formula; symmetry; theory; remark; result; expt.
AlBiSr₂O₆; I4/m; r²SCAN; -; theoretical density 6.73 g/cm^3; -
PdNi₃Sr₂Sb₄; P4̄m2; r²SCAN; -; theoretical density 7.37 g/cm^3; -
Ba2SmMoO6; P-1; r²SCAN+U; -; theoretical density 6.67 g/cm^3; -
strontium ferrate(IV); C222₁; r²SCAN+U; -; theoretical density 5.26 g/cm^3; SrFeO3 (perovskite, Pm-3m): density = 5.488 g/cm³ (from unit-cell volume)
In₂Zn₉Y; R3̄m; r²SCAN; elastically unstable; theoretical density 7.36 g/cm^3; -
BiSr₃O₆; R3̄; r²SCAN; -; theoretical density 5.73 g/cm^3; -
Cs3AlF6; R-3; r²SCAN; -; theoretical density 4.51 g/cm^3; -
SnSrO₂; Pmmn; r²SCAN+rVV10; elastically unstable; theoretical density 4.82 g/cm^3; -
CeTiO3Br; C2/m; r²SCAN+U; -; theoretical density 5.06 g/cm^3; -
PdRh₄La₂Ge₃; P4̄m2; r²SCAN; -; theoretical density 9.03 g/cm^3; -
AgGeNbO5; C2/c; r²SCAN; -; theoretical density 5.59 g/cm^3; -
C₆H₈N₂O₄; P2₁/c; r²SCAN+rVV10; -; theoretical density 1.54 g/cm^3; -
Sr3Fe2WO9; C2/m; r²SCAN+U; -; theoretical density 6.33 g/cm^3; -
AgCu₄Sr₂Sb₃; P4̄m2; r²SCAN; -; theoretical density 6.95 g/cm^3; -
Pb₅As₃O₉Cl; P6₃/m; r²SCAN; -; theoretical density 7.24 g/cm^3; density = 7.3 g/cm³ (finnemanite, calculated from X-ray cell)
Te₃Se₄; C2/m; r²SCAN+rVV10; -; theoretical density 5.48 g/cm^3; -
titanium trisulphide; Cmcm; r²SCAN+rVV10; elastically unstable; theoretical density 3.17 g/cm^3; TiS3 (P21/m): density = 3.25 g/cm³ (x-ray)
CaCoCmO₄; I4mm; r²SCAN+U; -; "theoretical density 8.28 g/cm^3; net magnetic moment 0.00 μB per formula unit; DFT+SOC formation energy -2.648 eV atom⁻¹"; -
ZnCa₄Sr₃; P4/mmm; r²SCAN; -; theoretical density 2.38 g/cm^3; -
InBi₃O₇; C222₁; r²SCAN; -; theoretical density 8.91 g/cm^3; -
Sn₆Cu₃La₂; I4mm; r²SCAN; -; theoretical density 7.43 g/cm^3; -
SrSeF; Immm; r²SCAN; -; theoretical density 4.64 g/cm^3; -
GaV₆Ti; Amm2; r²SCAN; -; theoretical density 6.22 g/cm^3; -
BiGa₅In₅; P6̄m2; r²SCAN; -; theoretical density 7.08 g/cm^3; -